Compound  Symmetry  Case  Functional  Remark  Result
Si(110) surface with all other sites capped by H  -  loss peak (mostly the Si-H stretch of SiH bonded to three Si) in the infrared difference spectrum (after less before, reacting groups only, field normal to the surface, 20 cm-1 line width) of the step Ge2H6(g) → GeH3* + GeH3* (at two bonded surface atoms (bare Si and bare Ge)), slab model with a cell area of 1.3 nm²  r²SCAN+rVV10  the product may have lower forms  band position (harmonic approximation) 2140 cm^-1
alpha-gallium nitride  -  nearest-neighbor S(N)–B(Ga) pair, charge +1, Cs symmetry, local vibrational mode: the 3rd highest of 8  RPBE at r²SCAN's lattice  may lie within the host's longitudinal optical band  harmonic wavenumber ν̃ 740 cm^-1
cubic boron arsenide  -  nearest-neighbor H(i)–As(B) pair, charge +1, C3v symmetry, local vibrational mode: the highest of 2, mainly a stretch of As-H  HSE06 at r²SCAN's lattice  the cell may be too small  harmonic frequency calculated in the 64-atom host supercell with one k-point 2067 cm^-1
alpha-cristobalite SiO2 (101) surface carrying 4.9 × 10¹⁴ single silanols/cm²  -  band of the O-H stretch of hydrogen-bonded OH bonded to Si (one mode per cell) at the reacting site before the step B-O-H* + Hf(NMe2)4 → B-O-Hf(NMe2)3* + HNMe2 (earlier: BCl3 binds at O-H and loses Cl as HCl, then H2O replaces the grafted group's Cl with OH, releasing HCl (twice)), slab model with a cell area of 1.6 nm²  DFT (PBEsol)  such values missed their lab check in r2SCAN+rVV10  band position (harmonic approximation) 3383 cm^-1
hydroxylated α-Al2O3(0001), with 15.3 bridging OH per nm²  -  band of the rock of CH3 bonded to Si (mixed with the bend of OH bonded to two Al; the highest in wavenumber of 3 such; 3 modes per cell) at the reacting site before the step O-SiMe3* + ZnEt2 → O-ZnEt* + SiMe3Et (earlier: SiMe3(NMe2) binds at O-H and loses NMe2 as HNMe2), 1.4 nm² cell  r²SCAN+rVV10  such values missed their lab check in r2SCAN+rVV10  intensity-weighted centroid of the harmonic frequencies 832 cm^-1
zinc-blende gallium phosphide  F-43m  nearest-neighbor O(P)–N(P) pair, charge +1, Cs symmetry, local vibrational mode: the 3rd highest of 6, shared by the defect's N and O  DFT (r2SCAN)  -  harmonic wavenumber ν̃ 438 cm^-1; harmonic frequency calculated in the 64-atom host supercell with one k-point 444 cm^-1; harmonic vibrational frequency with the defect's ¹⁴N replaced by ¹⁵N 430 cm^-1; harmonic LVM frequency with the defect's ¹⁶O replaced by ¹⁸O 435 cm^-1
amorphous InGaZnO4 with 6.9 OH/nm²  -  band of the Ga-O stretch of O bonded to Ga and W (one mode per cell) at the reacting site before the step O-WF5* + H2O → O-WF4(OH)* + HF (earlier: WF6 binds at O-H and loses F as HF), slab model with a cell area of 1.2 nm²  rev-vdW-DF2  such values missed their lab check in r2SCAN+rVV10; one small patch, and a learned potential made the glass; less sure, as it couples to atoms that were held  band position (harmonic approximation) 438 cm^-1
beta-gallium oxide  C2/m  nearest-neighbor Li(Ga)–C(O) pair, charge +2, at a 6-fold site of Ga, 3-fold site of O and a 4-fold site of O, C1 symmetry, local vibrational mode: the 3rd highest of 3  RPBE at r²SCAN's lattice  its lab check passed, but had no case like this; the structure may be metastable in r2SCAN; may lie within the host's longitudinal optical band  harmonic wavenumber ν̃ 796 cm^-1
wurtzite aluminum nitride  P6_3mc  nearest-neighbor H(i)–V(N) pair, charge -2, Cs symmetry, local vibrational mode: the highest of 3  RPBE at r²SCAN's lattice  -  harmonic wavenumber ν̃ 2048 cm^-1
hydroxylated m-HfO2(-111) with 2.3 terminal and 2.3 bridging OH groups per nm²  -  band of the Si-O stretch of O bonded to Hf and Si (one mode per cell) at the reacting site after the step O-H* + Si(nPr)Cl3 → O-Si(nPr)Cl2* + HCl, slab model with a cell area of 1.3 nm²  rev-vdW-DF2  such values missed their lab check in r2SCAN+rVV10; the product may have lower forms  band position (harmonic approximation) 856 cm^-1
HfZrO4  Pc  F on O's site next to Si on Hf's site, polar orthorhombic phase, Hf and Zr in alternate (001) planes, charge +1, at a 3-fold site of O, C1 symmetry, local vibrational mode: the 3rd highest of 3, mostly of atoms other than the defect's Si and F  PBEsol at r²SCAN's lattice  its lab check passed, but had no case like this  harmonic wavenumber ν̃ 818 cm^-1
bare Cu(111) surface  -  band of the C-C stretch of CH bonded to two C and Cu (mixed with the C-C stretch of CH bonded to two C; the lower in wavenumber of 2 such; one mode per cell) at the reacting site after the step RuCp2 → Ru(C5H5)* + C5H5*, slab model with a cell area of 0.9 nm²  DFT (PBEsol)  such values missed their lab check in r2SCAN+rVV10; the product may have lower forms  band position (harmonic approximation) 1067 cm^-1
cubic yttrium oxide  Ia-3  nearest-neighbor Si(Y)–Si(Y) pair, charge +2, C1 symmetry, local vibrational mode: the 7th highest of 8, mainly a stretch of O-Si  DFT (r2SCAN)  its lab check passed, but had no case like this  harmonic wavenumber ν̃ 735 cm^-1; harmonic frequency with ³⁰Si replacing ²⁸Si at both Si sites of the defect 730 cm^-1; harmonic LVM frequency with one ¹⁶O located 1.69 Å from the defect Si replaced by ¹⁸O 715 cm^-1
bare Mo(110) surface  -  band of the symmetric stretch of H bonded to B and Mo (mixed with the antisymmetric Mo-B stretch of B bonded to four Mo; antisymmetric stretch of H bonded to B and Mo; the 3rd highest in wavenumber of 3 such; one mode per cell) at the reacting site after the step BH3 → BH2* + H*, slab model with a cell area of 1.1 nm²  DFT (PBEsol)  such values missed their lab check in r2SCAN+rVV10; the product may have lower forms  band position (harmonic approximation) 708 cm^-1
wurtzite zinc oxide  -  nearest-neighbor S(O)–Na(Zn) pair, charge +3, C1 but nearly Cs symmetry, local vibrational mode: the 2nd highest of 6 found about its light atoms, an asymmetric O-S-O stretch  PBEsol at r²SCAN's lattice  its lab check passed, but had no case like this; further local modes may be missing  harmonic wavenumber ν̃ 722 cm^-1
zinc-blende InP  F-43m  Be on In's site next to a vacancy of P, charge 0, Cs symmetry, local vibrational mode: the 6th highest of 9, mostly of atoms other than the defect's Be, in a phonon gap  DFT (r2SCAN)  its lab check passed, but had no case like this  harmonic wavenumber ν̃ 276 cm^-1
diamond-cubic germanium  Fd-3m  Li(i), at the measured lattice, charge +1, Td symmetry, local vibrational mode: the only one, 3-fold degenerate  RPBE  -  harmonic frequency calculated in the 64-atom host supercell with one k-point 368 cm^-1
zinc-blende GaAs  F-43m  Cu on Ga's site next to interstitial Li, charge -1, C3v symmetry, local vibrational mode: the highest of 2, mainly a stretch of Cu-Li  HSE06 at r²SCAN's lattice  -  harmonic frequency calculated in the 64-atom host supercell with one k-point 372 cm^-1
zinc-blende aluminum arsenide  F-43m  nearest-neighbor O(As)–C(As) pair, charge 0, Cs symmetry, local vibrational mode: the 3rd highest of 12 found about its light atoms, mainly a stretch of Al-C  HSE06 at r²SCAN's lattice  further local modes may be missing  harmonic frequency calculated in the 64-atom host supercell with one k-point 585 cm^-1
Ru(0001) with a (2×2) O adlayer at quarter-monolayer coverage in hcp hollows  -  band of the torsion of CH3 bonded to three Ru (one mode per cell) at the reacting site after the step AlMe3 → AlMe2* + Me*, slab model with a cell area of 1.0 nm²  r²SCAN+rVV10  such values missed their lab check in r2SCAN+rVV10; the product may have lower forms  band position (harmonic approximation) 350 cm^-1; harmonic wavenumber after deuteration (H → D) 255 cm^-1
α-quartz germanium dioxide  -  nearest-neighbor Y(Ge)–P(Ge) pair, charge 0, C1 symmetry, local vibrational mode: the highest of 9, mainly a stretch of O-P  PBEsol at r²SCAN's lattice  its lab check passed, but had no case like this  harmonic wavenumber ν̃ 1163 cm^-1
B1 magnesium oxide  -  nearest-neighbor Ti(Mg)–B(Mg) pair, charge +1, C1 symmetry, local vibrational mode: the highest of 4, mainly a stretch of O-B  PBEsol at r²SCAN's lattice  its lab check passed, but had no case like this  harmonic wavenumber ν̃ 1147 cm^-1
m-zirconia  -  nearest-neighbor C(O)–Al(Zr) pair, charge +2, at a 3-fold site of O, C1 symmetry, local vibrational mode: the 2nd highest of 2, mainly a stretch of O-C  PBEsol at r²SCAN's lattice  its lab check passed, but had no case like this  harmonic wavenumber ν̃ 1036 cm^-1
bare InAs(110) surface  -  band of the antisymmetric deformation of CH3 bonded to Si (mixed with the antisymmetric deformation of CH3 bonded to N; 7 modes per cell) at the reacting site after the step SiMe3(NMe2) → SiMe3* + NMe2*, slab model with a cell area of 1.6 nm²  r²SCAN+rVV10  the product may have lower forms  intensity-weighted centroid of the harmonic frequencies 1433 cm^-1; harmonic wavenumber after deuteration (H → D) 1034 cm^-1
4H-silicon carbide  P6_3mc  nearest-neighbor C(i)–C(i) pair, 4H polytype, charge +1, Cs symmetry, local vibrational mode: the 3rd highest of 4, shared by the defect's C and C  HSE06 at r²SCAN's lattice  -  harmonic wavenumber ν̃ 1238 cm^-1
bare Ni(111) surface  -  band of the Ni-O stretch of O bonded to Mo and Ni (2 modes per cell) at the reacting site after the step MoO2Cl2 → MoO2Cl* + Cl*, slab model with a cell area of 0.8 nm²  r²SCAN+rVV10  such values missed their lab check in r2SCAN+rVV10; the product may have lower forms  intensity-weighted centroid of the harmonic frequencies 344 cm^-1
bare Ir(111) surface  -  band of the Ir-O stretch of O bonded to C and Ir (one mode per cell) at the reacting site before the step OMe* + H* → MeOH (earlier: MeOH dissociates at a bond to H), slab model with a cell area of 1.0 nm²  rev-vdW-DF2  such values missed their lab check in r2SCAN+rVV10  band position (harmonic approximation) 488 cm^-1